TaMoRe₂ (#10) / rev-vdW-DF2 / average DOS within approximately ±0.2 eV of the Fermi level 0.798 states/eV per atom / average Fermi velocity 5.320 10⁵ m/s
LaNiZnSi (#65) / DFT-PBE / lattice parameter along the a axis 4.160 Å / unit-cell parameter b 16.94 Å / c-axis lattice parameter 4.336 Å / calculated density 6.327 g/cm^3 / ⟨d_NN⟩ 2.555 Å
GeSi₅ (#12), -3% uniaxial strain parallel to [010] / DFT (LDA) / atomic volume 19.7 A^3/atom
beta-ThNi₂P₂, +2.25% biaxial strain parallel to (100) / DFT (r2SCAN) / atomic volume 15.4 A^3/atom
Pb₂ZrTiO₆ (#25), +0.5% biaxial strain parallel to (001) / HSE03 / calculated band gap E_g 3.37 eV
TaNb₃P₄ (#5), -1% uniaxial strain parallel to [100] / DFT-PBEsol / lattice parameter along the a axis 4.647 Å / unit-cell parameter b 11.35 Å / c-axis lattice parameter 4.690 Å / calculated density 7.836 g/cm^3 / ⟨d_NN⟩ 2.506 Å / shortest Ta–neighbor distance in the first coordination shell 2.505 Å
Sc3InAl2N6 (C2) / r2SCAN+rVV10 / atomic volume 10.6 A^3/atom
WMoS2Te2 (P-6m2), -4.5% uniaxial strain along [1-100] / rVV10 / atomic volume 21.8 A^3/atom